Computed values

## bare iridium(111), tricarbonyl(trimethylenemethane)ruthenium adsorbed on a full inhibitor layer of (dimethylamino)trimethylsilane (bound by SiMe3(NMe2) → SiC5H14N* + ½ H2; 1.9 per nm²), less one molecule per cell,, 1.59 nm² cell, gas at 10 Pa
transition-state theory on r2SCAN+rVV10 results
remark: not checked against measurements; with estimated vibrations
log10 of the equilibrium fractional coverage by the intact molecule, ignoring reactions (250 °C): -1.8

## bare molybdenum(110), Si(NCO)4 adsorbed on a full inhibitor layer of aniline (bound by aniline → C6H6N* + ½ H2; 2.6 per nm²), 1.54 nm² cell, gas at 10 Pa
transition-state theory on rev-vdW-DF2//r2SCAN+rVV10 results
remark: not checked against measurements; with estimated vibrations
log10 of the equilibrium fractional coverage by the intact molecule, ignoring reactions (250 °C): -8.4

## a-Si3N4 surface bearing 4.3 NH2 groups and 4.3 NH groups per nm², H2O adsorbed on a full inhibitor layer of butyltrihydroxysilane (bound by Si(nBu)(OH)3 + NH2* → SiC4H11O3* + NH3; 3.4 per nm²), 1.16 nm² cell, gas at 10 Pa
transition-state theory on ωB97M-V//r2SCAN+rVV10 results
remark: r2SCAN+rVV10 missed its lab check on layers' densities and losses; one patch of a glass that a learned potential made; the slab has a lower form
log10 of the equilibrium fractional coverage by the intact molecule, ignoring reactions (250 °C): -8.2

## bare ruthenium(0001), tricarbonyl(trimethylenemethane)ruthenium adsorbed on a full inhibitor layer of 1-octanethiol (bound by OctSH → C8H17S* + ½ H2; 5.7 per nm²), 1.57 nm² cell, gas at 10 Pa
transition-state theory on r2SCAN+rVV10 results
remark: not checked against measurements; with estimated vibrations
log10 of the equilibrium fractional coverage by the intact molecule, ignoring reactions (250 °C): -11.4

## non-crystalline SiO2 with 4.1 surface OH groups per square nanometer, bis(ethylcyclopentadienyl)ruthenium adsorbed on a full inhibitor layer of benzoic acid (bound by PhCOOH + OH* → C7H5O2* + H2O; 3.4 per nm²), 1.45 nm² cell, gas at 10 Pa
transition-state theory on r2SCAN+rVV10 results
remark: not checked against measurements; one patch of a glass that a learned potential made; the slab has a lower form; with estimated vibrations
log10 of the equilibrium fractional coverage by the intact molecule, ignoring reactions (250 °C): -7.3

## OH-terminated disordered RuO2 layer on Ru(0001) at 3.8 OH/nm², modelling native ruthenium oxide, tetrakis(dimethylamido)hafnium adsorbed on a full inhibitor layer of acetylacetone (enol) (bound by Hacac + OH* → C5H7O2* + H2O; 2.5 per nm²), 1.57 nm² cell, gas at 10 Pa
transition-state theory on rev-vdW-DF2//r2SCAN+rVV10 results
remark: not checked against measurements; its electronic state is in doubt; one patch of a glass that a learned potential made; with estimated vibrations
log10 of the equilibrium fractional coverage by the intact molecule, ignoring reactions (250 °C): -8.2

## amorphous MoO3 with 4.1 OH per nm² (a model of molybdenum's native oxide), MoCl5 adsorbed on a full inhibitor layer of bis(dimethylamino)dimethylsilane (bound by SiMe2(NMe2)2 + H* → SiC4H12N* + C2H7N; 2.0 per nm²), 1.46 nm² cell, gas at 10 Pa
transition-state theory on r2SCAN+rVV10 results
remark: not checked against measurements; a structure isn't fully relaxed; one patch of a glass that a learned potential made; with estimated vibrations
log10 of the equilibrium fractional coverage by the intact molecule, ignoring reactions (400 °C): -8.4

## a-Ta2O5 at 4.7 OH nm⁻² with surface-bound O-Ru(EtCp)* from the Ru(EtCp)(pyrrolyl) + O-H* ligand-exchange step with pyrrole elimination, H2 adsorbed, 1.27 nm² cell, gas at 10 Pa
transition-state theory on ωB97M-V//r2SCAN+rVV10 results
remark: not checked against measurements; one patch of a glass that a learned potential made; the slab has a lower form
log10 of the equilibrium fractional coverage by the intact molecule, ignoring reactions (250 °C): -6.8

## hydroxylated rutile SnO2(110), with 4.7 terminal OH and 4.7 bridging OH per nm², Mo(CO)6 adsorbed, 1.29 nm² cell, gas at 10 Pa
transition-state theory on r2SCAN+rVV10 results
remark: not checked against measurements; sensitive to the slab's thickness
log10 of the equilibrium fractional coverage by the intact molecule, ignoring reactions (250 °C): -9.2

## bare copper(111), RuO4 adsorbed on a full inhibitor layer of 1-octanethiol (bound by OctSH → C8H17S* + ½ H2; 6.1 per nm²), less one molecule per cell,, 1.48 nm² cell, gas at 10 Pa
transition-state theory on optB88-vdW//r2SCAN+rVV10 results
remark: not checked against measurements; with estimated vibrations
log10 of the equilibrium fractional coverage by the intact molecule, ignoring reactions (250 °C): 0.0

## TiN(111), with a full layer of O in the places of the next N, and H on one O in three, carrying the product of O-H* + CoCp2 → O-Co(C5H5)* + CpH, H2 adsorbed, 0.93 nm² cell, gas at 10 Pa
transition-state theory on rev-vdW-DF2//r2SCAN+rVV10 results
remark: not checked against measurements; the precursor's own reaction is doubtful
log10 of the equilibrium fractional coverage by the intact molecule, ignoring reactions (250 °C): -7.3

## Si(100)-(2×1), with one H on each dimer atom, carrying the product of Mo(C6H6)2 → Mo(C6H6)* + C6H6, H2 adsorbed, 1.18 nm² cell, gas at 10 Pa
transition-state theory on r2SCAN+rVV10 results
remark: not checked against measurements; a bond of the adsorbed molecule is much longer than in the gas; the precursor's own reaction is doubtful
log10 of the equilibrium fractional coverage by the intact molecule, ignoring reactions (250 °C): -3.7